r2SCAN+rVV10 run on 180° DW on (100) in o-Hf0.5Zr0.5O2 (Pca21), with the tetragonal pattern kept and the polar layers shifted by half a cell, cations ordered in planes that alternate along c finished: mean Hf bond length inside a domain = 2.144 angstrom, mean Zr bond length inside a domain = 2.160 angstrom, average hafnium bond length at the domain wall = 2.155 angstrom, average zirconium bond length at the domain wall = 2.170 angstrom, average Hf bond length in the activated state for wall propagation = 2.130 angstrom, average Zr bond length in the activated state for wall propagation = 2.167 angstrom
r2SCAN+rVV10 run on 180° DW on (010) in o-HfO2 (Pca21), with the tetragonal pattern reversed and the polar layers in register, which is locally Pbca, strained across the polar axis by -3% along a and 0% along b finished: mean Hf bond length inside a domain = 2.129 angstrom, average hafnium bond length at the domain wall = 2.127 angstrom, average Hf bond length in the activated state for wall propagation = 2.154 angstrom